Simulation summary

4H-silicon carbide in P63mc, substitutional vanadium impurity at the silicon site, defects of charge +1 on quasi-cubic Si sites of the 4H lattice, mean over crystal directions, ignoring scattering by free carriers | PBEsol (partly with r²SCAN force constants) + T-matrix and Boltzmann transport (remark: the same calculation in r2SCAN missed its lab check on dopants that give free carriers; the defect's scattering is probably a little low; from a small supercell, whose images affect the defect strongly) | threshold defect concentration (lowering the lattice thermal conductivity at 300 K by 10%): 8.1e+18 cm⁻³ | threshold defect concentration (lowering the lattice thermal conductivity at 300 K by 50%): 1.4e+20 cm⁻³